Calculated properties

We ran r2SCAN+U on Fe2P2O7 [P21/c] and found that its effective hole mass parallel to b is 20 m_0.

We ran r2SCAN meta-GGA on UCuO4 [P21/c] and found that its magnitude of the Cu spin magnetic moment with spin-orbit coupling is 0.64 μB.

We ran r2SCAN+rVV10 on C12H13ClN2O3 [P21] and found that its N 2p orbital occupancy per atom is 2.8, its occupied N 2p band center relative to the valence band maximum is -5.41 eV, its Cl 3p orbital occupancy per atom is 4.9 and its occupied Cl 3p band center relative to the valence band maximum is -3.89 eV.

We ran r2SCAN meta-GGA on GaFe4Y [F-43m] and found that its formation energy is 0.00 eV per atom.